Simulation summary

- TaMoW₂ (space group Pmmm, orthorhombic): WC DOS near EF (about ±0.2 eV) 0.413 states/eV per atom, mean Fermi velocity ⟨vF⟩ 7.506 10⁵ m/s
- HfNbO4 (space group P-4m2): DFT (PBEsol) unit cell dimension a 3.542 Å, c lattice constant 5.038 Å, ρ 8.809 g/cm3, ⟨dNN⟩ 2.048 Å, shortest O–neighbor distance in the first coordination shell 2.038 Å, longest O bond length in the first coordination shell 2.559 Å
- Mn₂SeTe (space group P6̄m2, hexagonal), (0001) plane strained biaxially by +2.4%: DFT (PBE) largest local magnetic moment (spin contribution) 3.931 μ_B, strain energy 5.520 meV atom⁻¹, average in-plane stress (tensile positive) 2.008 GPa
- BiVTe₃, 2D sheet: DFT (PBE) magnetic moment per atom 0.40 μ_B/atom